First-principles data

crystal & system & method & shortest interfacial O-Zn bond, adsorbate O to substrate Zn [angstrom] & shortest interfacial H-O bond, adsorbate H to substrate O [angstrom] \\
\hline
acetic acid adsorbed on bare wurtzite ZnO(10-10) & coverage 0.75 per nm², reacted: split into C2H3O2 (on Zn) and H (on O), 1 O-H bond opened & r2SCAN+rVV10 & 1.93 & 0.96 \\